First-principles data

PBEsol ΔSCF on r²SCAN+rVV10 geometries run on bare Mo(110) slab, C atom (bonded to 2 H and 2 C) of intact adsorbed butanal, areal coverage of 0.89 per square nanometer (remark: its lab check passed, but had no case like this) finished: core-level C 1s binding energy (from the Fermi level, calibrated to one measured line) = 285.03 eV
r²SCAN+rVV10//rev-vdW-DF2 run on elementary step Al(CH3)Cl2* → AlCl2* + CH3* on RhAl(110) with mixed Al/Rh termination (remark: the same calculation in rev-vdW-DF2 missed its lab check) finished: activation barrier from the adsorbed reactant = 0.29 eV, energy of the transition state relative to the gas-phase reactant = -1.78 eV
r²SCAN on r²SCAN+rVV10 geometries run on gaseous tris(N,N'-diisopropylformamidinato)indium (In(iPr-fmd)3), In atom (bonded to 6 N), free molecule finished: Bader charge of In (ground state) = 1.80 e, Bader charge of In (with the core hole, counting its charge) = 2.18 e
rev-vdW-DF2 run on Al(hfac)(CH3) adsorbed on Al-terminated θ-CuAl2(001), hfac: hexafluoroacetylacetonate finished: net Bader charge on the adsorbate = -2.46 e, work function change on adsorption (one adsorbate per 1.83 nm²) = 0.36 eV, highest harmonic wavenumber of the adsorbate = 3061 cm-1
transition-state theory on HSE06-D3(BJ)//r²SCAN+rVV10 run on α-Al2O3(0001), hydroxylated, 15.3 bridging OH groups/nm², reaction O-H* + O-SiH2Cl* → (O)2SiH2* + HCl (later ligand exchange; following O-H* + SiH2Cl2 → O-SiH2Cl* + HCl; the grafted Si is bonded to one O of the surface), surface cell area 1.37 nm² (remark: r2SCAN+rVV10 missed its lab check on barriers; the products lie above the transition state) finished: log10 of the rate constant of crossing the barrier in s⁻¹ (100 °C) = 6.3, log10 of the rate constant of crossing the barrier in s⁻¹ (200 °C) = 7.5, log10 of the rate constant of crossing the barrier in s⁻¹ (300 °C) = 8.3, log10 of the rate constant of crossing the barrier in s⁻¹ (400 °C) = 8.9
DFT (PBEsol) run on amorphous SiO2 with 4.1 OH per nm², band of the skeletal bend at CH bonded to two C (the 2nd highest in wavenumber of 3 such; one mode per cell) at the reacting site after the step O-H* + SiPh(OMe)3 → O-SiPh(OMe)2* + MeOH, 1.5 nm² cell (remark: such values missed their lab check in r2SCAN+rVV10; one small patch, and a learned potential made the glass; the product may have lower forms) finished: harmonic wavenumber = 607 cm-1
LC-ωPBE-D3(BJ)/SMD//B3LYP-D4 run on aqueous reaction H3PO4 + Zn(OH)(OGa(OH)2(H2O))(H2O)2 → P(O)(OH)2(OGa(OH)2(H2O)) + Zn(OH)2(H2O)2, pure water as a continuum only, non-dissociated solutes at 1 mol/L (remark: checked against only a few measurements) finished: Gibbs energy of reaction at 25 °C = 28.9 kJ/mol
scalar-relativistic ωB97M-V run on pair of neutral Ar and Ru atoms in vacuum, lowest state found, classical two-body scattering using the repulsive portion of V(R), COM collision energy (remark: not checked against measurements) finished: momentum-transfer cross section (at 100 eV) = 3.89 Å², momentum-transfer cross section (at 300 eV) = 2.39 Å², momentum-transfer cross section (at 1000 eV) = 1.27 Å², momentum-transfer cross section (at 3000 eV) = 0.620 Å²